HSEsol predicts that Hf2O14SnTiY4 in C2/m (remark: doubtful: it includes the strain energy of another functional's geometry) has a formation energy referenced to the R-3m phases of Y4Ti3SnO14 and Y4Hf3SnO14 of 1.461 meV atom⁻¹.